First-principles data

Cu (copper) [Fm-3m], large single-layer 2D island on the (110) terrace, reconstruction neglected, 2D equilibrium crystal shape at 0 K from ledges along [1-10], [1-12] and [001]
functional: DFT (PBEsol)
remark: the same calculation in r2SCAN+rVV10 missed its lab check; not converged with the slab's thickness or the k-mesh; sensitive to numerical error, as the lowest step costs so little
greatest island width divided by narrowest island width: 15.93
island perimeter fraction of [001]-oriented steps: 6 %